* ordered Hg0.5Cd0.25Zn0.25S (space group #121), H at an interstitial site: the study of a defect in DD-RSH-CAM (with r2SCAN's lattice and size correction) formation energy of interstitial H⁺ at the valence-band top, from H2 gas, by DD-RSH-CAM -0.14 eV
* CsK2Au3Sb2 (space group #166), H at an interstitial site: the study of a defect in DD-RSH-CAM (with r2SCAN+rVV10's lattice and size correction) formation energy of interstitial H⁺ at the valence-band top, from H2 gas, by DD-RSH-CAM 0.85 eV
* Bi2Se3 (bismuth(III) selenide) (space group #12), H at an interstitial site: the study of a defect in DD-RSH-CAM (with r2SCAN+rVV10's lattice and size correction) formation energy of interstitial H⁺ at the valence-band top, from H2 gas, by DD-RSH-CAM 0.04 eV